Computed values

HSE06 + spin-orbit coupling run on 2H-tin(IV) sulfide, hole carriers finished: Seebeck coefficient at 600 K and a carrier concentration of 1e+18 cm⁻³ = 811 μV/K, Seebeck coefficient at 600 K and a carrier concentration of 1e+19 cm⁻³ = 613 μV/K, Seebeck coefficient at 600 K and a carrier concentration of 1e+20 cm⁻³ = 415 μV/K, Seebeck coefficient at 600 K and a carrier concentration of 1e+21 cm⁻³ = 225 μV/K
r2SCAN meta-GGA run on CdBeS2 (space group P-4m2), at T = 300 K finished: wavenumber below which modes carry 50% of the heat in a polycrystal with 100 nm grains = 87 cm⁻¹, wavenumber below which modes carry 90% of the heat in a polycrystal with 100 nm grains = 235 cm⁻¹
r2SCAN+U run on manganese(II) metaphosphate (MnP2O6) (space group C2/c), at T = 300 K finished: v_median of heat carriers along the axis of smallest κ = 2.0 km s⁻¹, median τ of heat-carrying phonons along the direction of lowest κ = 7.3 ps
HSE06 + spin-orbit coupling run on lead(II) selenide (PbSe) (space group P63mc), hole carriers finished: (S²σ/τ)_max at T = 300 K = 5.1 ×10¹⁰ W/(m K² s), (S²σ/τ)_max at T = 600 K = 18 ×10¹⁰ W/(m K² s), (S²σ/τ)_max at T = 900 K = 35 ×10¹⁰ W/(m K² s)